First-principles data

the gas-phase oxidative addition RhCp + H2S → RhHCp(SH) was studied in ωB97X-D3(BJ), where its S···H distance for the cleaved bond in the product equals 2.58 Å, its Mayer bond order of the broken S-H bond in the product equals 0.06, its r_Rh–S (new bond, product geometry) equals 2.20 Å, its Mayer bond index for the Rh-S bond formed in the product equals 1.12, its r_Rh–H (new bond, product geometry) equals 1.56 Å and its Mayer bond index for the Rh-H bond formed in the product equals 0.89. Within ωB97X-D3(BJ), the vapor-phase oxidative addition (OA) step Rh(CH2CHCH2)(CO) + H2S → RhH(CH2CHCH2)(SH)(CO) is found to have a S···H distance for the cleaved bond in the product of 2.82 Å, a Mayer bond order of the broken S-H bond in the product of 0.04, a r_Rh–S (new bond, product geometry) of 2.29 Å, a Mayer bond index for the Rh-S bond formed in the product of 0.99, a r_Rh–H (new bond, product geometry) of 1.50 Å and a Mayer bond index for the Rh-H bond formed in the product of 0.92.